## a single W adatom on Cu(100) with Ru in a quarter of its top layer
PBEsol results
remark: not checked against measurements; a lower site may have been missed; the adatom is metastable, as it's lower once it enters or rearranges the surface; the added element's arrangement is assumed
Ea (exchange mechanism, adatom with surface atom): 0.347 eV

## lone Ru adatom on a double pseudomorphic Ag layer supported on Ru(0001)
r²SCAN+rVV10 results
remark: not checked against measurements; the adatom is only metastable, as it can enter the surface; the adatom is metastable, as it's lower once it enters or rearranges the surface; a lower route may have been missed; the added element's arrangement is assumed
Ea (exchange mechanism, adatom with surface atom): 0.626 eV

## single Pd atom adsorbed on Mo(100)
PBEsol results
remark: the same calculation in r2SCAN+rVV10 missed its lab check on barriers; probably depends on the cell's size
Ea (exchange mechanism, adatom with surface atom): 0.901 eV